Simulation summary

formula  case  theory  remark  trap energy E_T − E_V for the +2/+1 transition, with respect to the GaAs valence band [eV]  trap energy E_T − E_V for the 0/-2 transition, with respect to the GaAs valence band [eV]
Ga dangling bond (backed by two As and one O) with Si in place of the Ga near the interface of Al2O3 on Ga-terminated GaAs(001)  0.5 Å into the GaAs from interface 2, the lower cation-terminated (001) face of GaAs against Al2O3  HISS  one site in one model; one charge is only metastable; the same calculation in HSE06 missed its lab check  -0.15  2.14